DFT results

r²SCAN+rVV10 gives Ba$_2$N$_2$Te [C2/c] a calculated band gap of 0.61 eV.
r²SCAN predicts that Ag$_6$ZrMg$_5$ [Immm] has an electrons per atom (filled shells, Zr 4d) of 3.4, a band centre from the Fermi level (filled shells, Zr 4d) of -1.92 eV, an electrons per atom (filled shells, Ag 4d) of 9.8 and a band centre from the Fermi level (filled shells, Ag 4d) of -5.38 eV.
r²SCAN gives La2Ir3CuAl4 [P-4m2] a shear modulus of 21.9 GPa, a Young's modulus of 62.0 GPa, a Poisson ratio of 0.42, a density of 9.04 g/cm³, a hydrostatic bulk modulus of 124 GPa and a universal anisotropy index of 2.1.
r²SCAN+rVV10 predicts that NaPb2InCl6 [R3] has a formation energy of -1.44 eV per atom.
r²SCAN+rVV10 gives C$_{17}$H$_{10}$BrNO$_3$ [P$\bar{1}$] an energy above hull of 320 meV/atom, a cohesive energy of 5.38 eV/atom and a density of 1.82 g/cm³.
r²SCAN predicts that NbLuB$_4$ [P6/mmm] has a quadrupole coupling size (Nb) of 15.6 MHz, a highest NQR line (Nb) of 2.60 MHz, a field gradient Vzz (B) of 0.14 ×10²¹ V/m², a field gradient's asymmetry (B) of 0.00, a quadrupole coupling size (B) of 0.133 MHz and a highest NQR line (B) of 0.066 MHz.
r²SCAN+rVV10 gives Ag$_2$CeCs$_2$S$_4$ [C2/m] a volume of 27.0 Å³ per atom.
HSE predicts that BiCs$_3$F$_6$ [P2$_1$/c] has a calculated band gap of 6.31 eV.
HSE gives InNa$_3$S$_3$ [C2/c] a calculated least direct gap of 3.36 eV and a calculated band gap with spin-orbit coupling of 3.35 eV.
r²SCAN predicts that LaB$_2$O$_4$F [Pbca] has an elastic constant (C11) of 124 GPa, an elastic constant (C12) of 42.4 GPa, an elastic constant (C13) of 30.8 GPa, an elastic constant (C22) of 171 GPa, an elastic constant (C23) of 84.6 GPa and an elastic constant (C33) of 185 GPa.
r²SCAN+rVV10 predicts that CsCmS$_2$ [R$\bar{3}$m] has an electron mass (in the ab plane) of 0.49 m_e and an electron mass (along c) of 0.62 m_e.
r²SCAN gives Zr3Al5 [Cmcm] a mean Bader basin volume (Zr) of 17.0 Å³ and a mean Bader basin volume (Al) of 19.1 Å³.
r²SCAN predicts that TaRu2Pd [P4/mmm] has an absorption of a small sphere in water (400 to 700 nm) of 7.4 μm²/μm³ and an absorption of a small sphere in water (700 to 1350 nm) of 4.0 μm²/μm³.
r²SCAN predicts that Zn$_{11}$Pr$_3$ [Immm] has a resistivity times mean free path along worst axis of 33.9 ×10⁻¹⁶ Ω m².
HSE gives TmSmRb$_2$S$_4$ [P2/m] (remark: 4f levels left out) a calculated least direct gap of 3.15 eV.
r²SCAN predicts that KZn13 [Fm-3c] has a states at the Fermi level per eV per atom of its element (Zn 3d) of 0.002.
r²SCAN gives Al$_8$Cu$_4$Yb [I4/mmm] a states at Fermi level with spin-orbit coupling of 0.31 per eV per atom.
r²SCAN+U predicts that nickelaustinite CaNiAsO$_5$H has an electron density of states mass of 0.49 m_e, an effective density of conduction states at 300 K of 8.6e+18 per cm³, a distance to the next conduction band of its spin of 0.46 eV, a hole mass of 2.9 m_e, a hole density of states mass of 7.7 m_e and an effective density of valence states at 300 K of 5.3e+20 per cm³.
r²SCAN predicts that La9Y2Sc [P4/mmm] has a shear modulus of 20.0 GPa, a Young's modulus of 47.6 GPa, a Poisson ratio of 0.19, a density of 5.55 g/cm³, a hydrostatic bulk modulus of 25.5 GPa and a universal anisotropy index of 0.66.
r²SCAN predicts that Fr$_3$CmSb$_2$O$_6$ [P$\bar{3}$m1] has a sizes of spin moments (with spin-orbit coupling, Cm) of 6.26 μB.
r²SCAN+U gives HfFeLi$_4$O$_6$ [C2] a distance to the next valence band of its spin of 0.89 eV.
r²SCAN+rVV10 gives LiSbBr$_4$ [P2/m] an energy above hull of 27 meV/atom, a cohesive energy of 2.72 eV/atom, a density of 4.29 g/cm³ and a formation energy with spin-orbit coupling of -0.986 eV/atom.
r²SCAN gives Ga6(BO3)5F3 [P63/m] an electron mass (in the ab plane) of 0.48 m_e and an electron mass (along c) of 0.44 m_e.
r²SCAN shifted to the HSE06 gap predicts that IrAlLaO$_6$ [P$\bar{3}$1c] has a refractive index at long wavelengths of 2.39, an electronic permittivity of 5.69, a refractive index at 589 nm of 3.02, a birefringence at long wavelengths of 0.138, a birefringence at 589 nm of 0.506 and an onset of direct absorption at 1 per μm of 2.07 eV.